DFT results

crystal; space group; theory; calculated Eg (direct) [eV]
MgPb2Br5Cl; Cm; SCAN+rVV10; 3.659